DFT results

When an extra scandium atom in organosilicate glass (SiCOH) with one methyl group per three Si (charge state +1, averaged over cells) is calculated with r2SCAN (remark: the glass is a bond-switching model; a saddle is unconfirmed), the atoms-in-molecules charge of Sc at the migration TS is 1.72 e, the N↑ − N↓ at the saddle point of migration is 0.0 Bohr magnetons, the shortest interatomic distance to Sc at the migration transition state is 1.87 Å and the E_strain(TS) of the amorphous host, migration is 5.90 eV. When a Sc_Mo center in Mo2N [I41/amd] is calculated with r2SCAN, the Sc Bader charge is 1.55 e, the Sc magnetic moment is 0 Bohr magnetons, the relaxation volume ΔV_rel is 3.4 Å^3 and the d_min(Sc-N) is 2.11 Å.